{"compound": "the reaction CH2OH* → CHOH* + H* on Si-terminated NbSi2(10-12)", "method": "r2SCAN+rVV10//rev-vdW-DF2", "remark": "the same calculation in rev-vdW-DF2 missed its lab check", "reaction barrier measured from the adsorbed reactant [eV]": 1.11}
{"compound": "reaction Mo(CH2CHCH2)Cp(CO)2* → MoCp(CO)2* + CH2CHCH2* on Mo(110) precovered with 4.6 H per nm²", "system": "cell cross-section 1.75 nm^2", "method": "optB88-vdW//rev-vdW-DF2", "remark": "the same calculation in rev-vdW-DF2 missed its lab check on clean surfaces' barriers; a bond is so stretched that an adsorbate may be little more than its pieces; an adsorbed state may be short-lived; only an estimate, as no saddle converged", "reaction barrier measured from the adsorbed reactant [eV]": 0.09}